Calculated properties

crystal	symmetry	functional	result
SrHf2F10	C2/c	r2SCAN meta-GGA	hole mass (at 11° from c) 5.8 m_e; hole mass (at 11° from the normal to the bc plane) 32 m_e; hole mass (along b) 34 m_e
UP2O8Cl	C2/m	HSE06 hybrid DFT	calculated least direct gap 3.14 eV
KVO2(SeO4)·H2O	P21/c	r2SCAN meta-GGA	volume 12.4 Å³ per atom
Rb2Pu3AsO12	P-1	r²SCAN+U	volume 17.3 Å³ per atom
Sr2Pt8P	Amm2	r2SCAN meta-GGA	formation energy -0.79 eV per atom
ScZn2In	Amm2	r2SCAN meta-GGA	field gradient Vzz (In) 8.64 ×10²¹ V/m²; field gradient's asymmetry (In) 0.65; quadrupole coupling size (In) 161 MHz; highest NQR line (In) 25.9 MHz
AgAu14Al	P4/mmm	r2SCAN meta-GGA	reflectance (450 nm) 43 %; reflectance (550 nm) 66 %; reflectance (633 nm) 87 %; reflectance (650 nm) 88 %
Y3Pt8Au	R3m	r2SCAN meta-GGA	plasma frequency 3.98 eV; rms Fermi velocity 4.83 ×10⁵ m/s; resistivity times mean free path 15.6 ×10⁻¹⁶ Ω m²; lowest plasma frequency 3.94 eV; highest plasma frequency 4.06 eV; resistivity times mean free path along best axis 15.6 ×10⁻¹⁶ Ω m²
La3Ta2N6	I4/mmm	r2SCAN meta-GGA	mean Bader basin volume (La) 19.2 Å³; mean Bader basin volume (Ta) 11.7 Å³; mean Bader basin volume (N) 14.4 Å³
Fe4Zn	Fmmm	r2SCAN meta-GGA	colour CIELAB (L*) 79; colour CIELAB (a*) 1; colour CIELAB (b*) 5; colour CIELAB (C*) 5
VMo2C2	R-3m	r2SCAN meta-GGA	volume 11.0 Å³ per atom
CaYRhGa	Amm2	r2SCAN meta-GGA	states at the Fermi level 0.65 per eV per atom
K2VCl6	Immm	r²SCAN+U+rVV10	site moments (V) 0.96 μB
BaNi3Sn2	P63/mmc	r2SCAN meta-GGA	absorption of a small sphere in water (400 to 700 nm) 24 μm²/μm³; absorption of a small sphere in water (700 to 1350 nm) 8.4 μm²/μm³
FeCr2IrO8	Cmmm	r²SCAN+U	calculated band gap with spin-orbit coupling 0.00 eV
Ni3RuB2	C2/m	r2SCAN meta-GGA	reflectance (450 nm) 44 %; reflectance (550 nm) 51 %; reflectance (633 nm) 59 %; reflectance (650 nm) 61 %